DFT results

Calculations on Au2Pd3Hf in Cmmm, No. 65 with SevenNet-l3i5 (machine-learned potential) yield a bulk modulus B0 of 147 GPa. Calculations on Ta4W2Ti3 in P-3m1 with EAM (force field) yield a bulk modulus B0 of 164 GPa. With DFT (PBEsol), we obtain for Ag4ScY in C2/m, No. 12 a bulk modulus B0 of 95 GPa. With PET-OMAD-S (machine-learned potential), we obtain for In3AlP2Sb2 in Cmm2 a bulk modulus B0 of 54 GPa. Calculations on HfAg3KSe4 in P-43m, No. 215 with GAM yield a bulk modulus B0 of 21 GPa. Calculations on AuNiTi2 in P4mm, No. 99 with MACE-MPA-0 (machine-learned potential) yield a bulk modulus B0 of 146 GPa. Calculations on NbNi in P2_1/m, No. 11 with DFT (PBEsol) yield a bulk modulus B0 of 209 GPa. With SevenNet-l3i5+D3(BJ) (machine-learned potential), we obtain for CaBaSbF in P4/nmm, No. 129 (remark: doubtful: it relaxed to a cell whose proportions differ from the given one's by over 8%) a bulk modulus B0 of 36 GPa.